First-principles data

formula, symmetry, system, method, remark, me* [mₑ]
orthorhombic lanthanum dititanate, "Cmc2₁, #36", -, LDA, -, 1.47
Cs2Pb2Cl3I3, Pmm2, -, GGA-PBE, -, 0.27
anatase-type zirconium(IV) oxide, -, -, vdW-DF2, -, 0.66
PbTi2SnO6, P4/mmm, -, r²SCAN, doubtful, 0.68
CdHgPCl, Pmm2, -2.4% biaxial strain in the (010) plane, PBEsol+D3, -, 0.16
HfSnGe₄Si₂O₁₆, "C2/m, #12", +3% shear deformation between [001] and [010], GGA-PBEsol, -, 0.31
Mg₆CdZnO₈, "P4/mmm, #123", uniaxial strain ∥ [001]: +1%, GGA-PBEsol, -, 0.26
BaSrHfTiO₆, "P4/mmm, #123", -, GGA-PBEsol, -, 0.61
rock-salt caesium chloride, -, -, GGA-PBEsol, -, 0.40
Ta₃NbO₁₀, "Pmm2, #25", uniaxial strain ∥ [001]: +1.5%, GGA-PBE, -, 0.60
HfGeSi₂O₈, "Pmmm, #47", -, GGA-PBEsol, -, 0.43
W₄S₅Te₃, "Pm, #6", under 4 GPa pressure, PBE+D3(BJ), -, 0.43
Ge₃Si₃N₈, "R3, #146", -, mBJ, -, 0.34
Ba₂ZrTiO₆, "Pmm2, #25", +2.25% shear deformation between [001] and [100], GGA-PBE, "doubtful: the cells may differ in a second way, such as a distortion that only some of them made, so their differences needn't come from the stated change", 0.73
Zr4S5Se3, -, "sheet, +0.8% biaxial strain in its plane", GGA-PBEsol, doubtful, 0.43
Na2PtO6, R-3, at 1.5 GPa, GGA-PBE, doubtful, 1.06